{"compound": "tetragonal FeNi5Al4", "space_group": "No. 123", "method": "DFT-r2SCAN", "Fermi-level DOS projected onto Fe 3d orbitals (per eV per Fe atom)": 0.82, "Fermi-level DOS projected onto Ni 3d orbitals (per eV per Ni atom)": 0.53, "Fermi-level DOS projected onto Al 3p orbitals (per eV per Al atom)": 0.24}
{"compound": "Y2SnTe", "space_group": "P4/mmm", "method": "r2SCAN+rVV10", "Fermi-level DOS projected onto Y 4d orbitals (per eV per Y atom)": 0.30, "Fermi-level DOS projected onto Sn 5s orbitals (per eV per Sn atom)": 0.004, "Fermi-level DOS projected onto Sn 5p orbitals (per eV per Sn atom)": 0.30, "Fermi-level DOS projected onto Te 5s orbitals (per eV per Te atom)": 0.001, "Fermi-level DOS projected onto Te 5p orbitals (per eV per Te atom)": 0.036}
{"compound": "ScFe2Pt9", "space_group": "P4/mmm", "method": "DFT-r2SCAN", "Fermi-level DOS projected onto Sc 3d orbitals (per eV per Sc atom)": 0.16, "Fermi-level DOS projected onto Fe 3d orbitals (per eV per Fe atom)": 0.29, "Fermi-level DOS projected onto Pt 5d orbitals (per eV per Pt atom)": 0.72}
{"compound": "tetragonal Ti5PtZn4", "space_group": "No. 123", "method": "DFT-r2SCAN", "Fermi-level DOS projected onto Ti 3d orbitals (per eV per Ti atom)": 0.75, "Fermi-level DOS projected onto Pt 5d orbitals (per eV per Pt atom)": 0.30, "Fermi-level DOS projected onto Zn 3d orbitals (per eV per Zn atom)": 0.009}
{"compound": "tetragonal Nb14VRu", "space_group": "No. 123", "method": "DFT-r2SCAN", "Fermi-level DOS projected onto Nb 4d orbitals (per eV per Nb atom)": 0.95, "Fermi-level DOS projected onto V 3d orbitals (per eV per V atom)": 1.03, "Fermi-level DOS projected onto Ru 4d orbitals (per eV per Ru atom)": 0.60}
{"compound": "Mg3InSe4", "space_group": "P-43m", "method": "r2SCAN+rVV10", "Fermi-level DOS projected onto In 5s orbitals (per eV per In atom)": 0.94, "Fermi-level DOS projected onto In 5p orbitals (per eV per In atom)": 0.086, "Fermi-level DOS projected onto Se 4p orbitals (per eV per Se atom)": 0.26}
{"compound": "orthorhombic Sr3Ag4In4", "space_group": "No. 71", "method": "DFT-r2SCAN", "Fermi-level DOS projected onto Sr 4d orbitals (per eV per Sr atom)": 0.50, "Fermi-level DOS projected onto Ag 4d orbitals (per eV per Ag atom)": 0.040, "Fermi-level DOS projected onto In 5s orbitals (per eV per In atom)": 0.064, "Fermi-level DOS projected onto In 5p orbitals (per eV per In atom)": 0.45}
{"compound": "tetragonal Mg3Rh4Al", "space_group": "No. 123", "method": "DFT-r2SCAN", "Fermi-level DOS projected onto Rh 4d orbitals (per eV per Rh atom)": 0.49, "Fermi-level DOS projected onto Al 3p orbitals (per eV per Al atom)": 0.26}
{"compound": "tetragonal ScFe12", "space_group": "No. 139", "method": "DFT-r2SCAN", "Fermi-level DOS projected onto Sc 3d orbitals (per eV per Sc atom)": 0.23, "Fermi-level DOS projected onto Fe 3d orbitals (per eV per Fe atom)": 0.39}
{"compound": "orthorhombic Ba2Au3Al", "space_group": "No. 25", "method": "DFT-r2SCAN", "Fermi-level DOS projected onto Ba 5d orbitals (per eV per Ba atom)": 0.62, "Fermi-level DOS projected onto Au 5d orbitals (per eV per Au atom)": 0.065, "Fermi-level DOS projected onto Al 3p orbitals (per eV per Al atom)": 1.09}
{"compound": "tetragonal Hf3ZnIn2", "space_group": "No. 123", "method": "DFT-r2SCAN", "Fermi-level DOS projected onto Hf 5d orbitals (per eV per Hf atom)": 0.88, "Fermi-level DOS projected onto Zn 3d orbitals (per eV per Zn atom)": 0.020, "Fermi-level DOS projected onto In 5s orbitals (per eV per In atom)": 0.007, "Fermi-level DOS projected onto In 5p orbitals (per eV per In atom)": 0.14}
{"compound": "monoclinic YAu2Zn3", "space_group": "No. 12", "method": "DFT-r2SCAN", "Fermi-level DOS projected onto Y 4d orbitals (per eV per Y atom)": 0.76, "Fermi-level DOS projected onto Au 5d orbitals (per eV per Au atom)": 0.060, "Fermi-level DOS projected onto Zn 3d orbitals (per eV per Zn atom)": 0.006}
{"compound": "tetragonal SrRh2Ga2B", "space_group": "No. 123", "method": "DFT-r2SCAN", "Fermi-level DOS projected onto Sr 4d orbitals (per eV per Sr atom)": 0.36, "Fermi-level DOS projected onto Rh 4d orbitals (per eV per Rh atom)": 0.80, "Fermi-level DOS projected onto Ga 4s orbitals (per eV per Ga atom)": 0.025, "Fermi-level DOS projected onto Ga 4p orbitals (per eV per Ga atom)": 0.34, "Fermi-level DOS projected onto B 2p orbitals (per eV per B atom)": 0.20}
{"compound": "orthorhombic V5MoCr6", "space_group": "No. 65", "method": "DFT-r2SCAN", "Fermi-level DOS projected onto V 3d orbitals (per eV per V atom)": 0.93, "Fermi-level DOS projected onto Mo 4d orbitals (per eV per Mo atom)": 0.42, "Fermi-level DOS projected onto Cr 3d orbitals (per eV per Cr atom)": 0.60}
{"compound": "tetragonal Fe5Al3B2", "space_group": "No. 127", "method": "DFT-r2SCAN", "Fermi-level DOS projected onto Fe 3d orbitals (per eV per Fe atom)": 0.70, "Fermi-level DOS projected onto Al 3p orbitals (per eV per Al atom)": 0.16, "Fermi-level DOS projected onto B 2p orbitals (per eV per B atom)": 0.062}
{"compound": "monoclinic PtAl", "space_group": "No. 12", "method": "DFT-r2SCAN", "Fermi-level DOS projected onto Pt 5d orbitals (per eV per Pt atom)": 0.11, "Fermi-level DOS projected onto Al 3p orbitals (per eV per Al atom)": 0.15}